NTe3Y3 (Pnma, no. 62)
functional: r²SCAN+rVV10
n(Y 4d) per atom summed over filled states: 1.7
yttrium 4d band centre (filled states only, valence band top at zero): -2.66 eV
n(N 2p) per atom summed over filled states: 4.1
nitrogen 2p band centre (filled states only, valence band top at zero): -2.33 eV
n(Te 5s) per atom summed over filled states: 1.7
tellurium 5s band centre (filled states only, valence band top at zero): -10.69 eV

Ti3Te3S (P21/m)
functional: r2SCAN
n(Ti 3d) per atom summed over filled states: 2.9
titanium 3d band centre (filled states only, Fermi level at zero): -2.26 eV
n(Te 5s) per atom summed over filled states: 1.8
tellurium 5s band centre (filled states only, Fermi level at zero): -11.43 eV
n(Te 5p) per atom summed over filled states: 4.4
tellurium 5p band centre (filled states only, Fermi level at zero): -3.02 eV

yttrium platinum carbide (Y6Pt2C) (P21/c, no. 14)
functional: r2SCAN
n(Y 4d) per atom summed over filled states: 1.9
yttrium 4d band centre (filled states only, Fermi level at zero): -1.93 eV
n(Pt 5d) per atom summed over filled states: 9.0
platinum 5d band centre (filled states only, Fermi level at zero): -3.61 eV
n(C 2p) per atom summed over filled states: 3.4
carbon 2p band centre (filled states only, Fermi level at zero): -2.17 eV

Pd2AsO4 (P-1)
functional: r2SCAN
n(Pd 4d) per atom summed over filled states: 8.4
palladium 4d band centre (filled states only, Fermi level at zero): -3.03 eV
n(As 4s) per atom summed over filled states: 1.4
arsenic 4s band centre (filled states only, Fermi level at zero): -8.10 eV
n(As 4p) per atom summed over filled states: 1.7
arsenic 4p band centre (filled states only, Fermi level at zero): -4.67 eV

yttrium gallium germanide (YGa2Ge) (P4/mmm, no. 123)
functional: r2SCAN
n(Y 4d) per atom summed over filled states: 2.4
yttrium 4d band centre (filled states only, Fermi level at zero): -3.07 eV
n(Ga 4s) per atom summed over filled states: 1.2
gallium 4s band centre (filled states only, Fermi level at zero): -6.01 eV
n(Ga 4p) per atom summed over filled states: 1.9
gallium 4p band centre (filled states only, Fermi level at zero): -3.53 eV

V2RuGa (Immm)
functional: r2SCAN
n(V 3d) per atom summed over filled states: 3.9
vanadium 3d band centre (filled states only, Fermi level at zero): -1.65 eV
n(Ru 4d) per atom summed over filled states: 7.4
ruthenium 4d band centre (filled states only, Fermi level at zero): -2.96 eV
n(Ga 4s) per atom summed over filled states: 1.1
gallium 4s band centre (filled states only, Fermi level at zero): -7.58 eV

rubidium scandium plutonium oxide (Rb2ScPu3O12) (C2/m, no. 12)
functional: r²SCAN+U
n(Rb 4p) per atom summed over filled states: 6.0
rubidium 4p band centre (filled states only, valence band top at zero): -9.90 eV
n(Sc 3d) per atom summed over filled states: 1.1
scandium 3d band centre (filled states only, valence band top at zero): -3.39 eV
n(Pu 6d) per atom summed over filled states: 1.6
plutonium 6d band centre (filled states only, valence band top at zero): -3.68 eV

cerium gadolinium aluminum oxide (CeGdAl2O6) (Imm2, no. 44)
functional: r²SCAN+U
n(Gd 4f) per atom summed over filled states: 7.1
gadolinium 4f band centre (filled states only, valence band top at zero): -5.34 eV
n(Al 3p) per atom summed over filled states: 0.6
aluminum 3p band centre (filled states only, valence band top at zero): -6.47 eV
n(O 2p) per atom summed over filled states: 5.0
oxygen 2p band centre (filled states only, valence band top at zero): -4.77 eV